DFT results

Task: estimate the r2SCAN result for Pb2CGe in P-4m2.
Answer: D(E) averaged from about 0.2 eV below to about 0.2 eV above EF 0.269 states/eV per atom